Mo(110) with 25% of its top-layer atoms replaced by Cr was studied in DFT (PBEsol) (remark: the added element's arrangement is assumed), where its d-band center of surface-layer Cr relative to the Fermi level equals -0.12 eV and its d-band center of surface-layer Mo relative to the Fermi level equals -0.21 eV.